Simulation summary

When MoWSe2S2 (P-6m2) (4/4 superlattice) is calculated with PBE+D3(BJ), the E_f is -0.8 eV per atom.